First-principles data

A Xe atom (no bond to the surface) of reacted XeF2 (split into Xe (with no bond to the surface), F (on Ge) and F (on Si)) on Si₀.₅Ge₀.₅(100) passivated with OH on the Si end and H on the Ge end of every dimer, switching sides from one dimer to the next in the row (coverage 0.82 per nm²) was studied in PBEsol ΔSCF on r2SCAN+rVV10 geometries (remark: not checked against measurements; one random arrangement of the alloy; other products may be lower), where its xenon 3d5/2 core-electron binding energy shift (ΔCEBE) from Xe bonded to 2 F in gaseous XeF₂ equals -4.16 eV.